First-principles data

Formula; Case; Theory; Remark; Energy of the highest point on the proposed path relative to the gas-phase reactant [eV]
Al(CH₃)₂Cl(ads) → Al(CH₃)₂(ads) + Cl(ads) over Cl-precovered (7.8 per nm²) Al/Ir-terminated IrAl(110); simulation cell of 1.02 nm² in the surface plane; rev-vdW-DF2; "this method missed its lab check on clean surfaces' barriers; the layer rearranges into a higher form than its reference, and a lower one may exist; no saddle was found on the path"; 1.95
reaction RuO₄* → RuO₃* + O* on Ru/Si-terminated CsCl-type RuSi(110) precovered with 14.4 Si per nm²; simulation cell of 0.97 nm² in the surface plane; optB88-vdW//rev-vdW-DF2; "the same calculation in rev-vdW-DF2 missed its lab check on clean surfaces' barriers; the surface itself rearranges; the barrier may be far too high, as the top wasn't joined to the reactant; no saddle, as the path falls straight to the products; further bonds break past the saddle"; -7.57
Si₃H₈(ads) → SiH₃SiH₂(ads) + SiH₃(ads) on Mo₃Si(110) (Si termination, I precoverage 5.9 nm⁻²); simulation cell of 1.35 nm² in the surface plane; RPBE//rev-vdW-DF2; "the layer rearranges into a higher form than its reference, and a lower one may exist; no saddle, and the path may rise further"; 3.00
dissociative splitting of I2(ads) to 2 I(ads) over Al-terminated Ni₂Al₃ (10-11); -; optB88-vdW//rev-vdW-DF2; "the same calculation in rev-vdW-DF2 missed its lab check; no saddle, as the path falls straight to the products; a reactant or product has no intact minimum"; -1.77
H₂O₂* → 2 OH* on O-precovered Mo(110) (10.7 O/nm²); simulation cell of 1.12 nm² in the surface plane; optB88-vdW//rev-vdW-DF2; "the same calculation in rev-vdW-DF2 missed its lab check on clean surfaces' barriers; the layer has a lower arrangement that the search missed; any barrier to entering the layer is left out; no saddle, as the path falls straight to the products; the top lies below the separated reactants or products"; -0.97
the reaction PtF6* → PtF5* + F* on Si-terminated PtSi(011) (axes b < a < c) precovered with 15.8 Si per nm²; 1.58 nm² cell; optB88-vdW//rev-vdW-DF2; "the same calculation in rev-vdW-DF2 missed its lab check on clean surfaces' barriers; the surface itself rearranges; the layer rearranges into a lower form than its reference; the search may have missed a lower arrangement of the layer; no saddle, as the path falls straight to the products; a reactant or product has no intact minimum; further bonds break past the saddle"; -7.70
reaction Ru(cymene)(chd)* → Ru(cyclo[CH2CHCHCHCHCH])(cymene)* + H* on Ru(10-15) precovered with 11.8 H per nm²; 1.69 nm² cell, chd: 1,3-cyclohexadiene, cymene: p-cymene; optB88-vdW//rev-vdW-DF2; "the same calculation in rev-vdW-DF2 missed its lab check on clean surfaces' barriers; no saddle, as the path falls straight to the products"; -3.01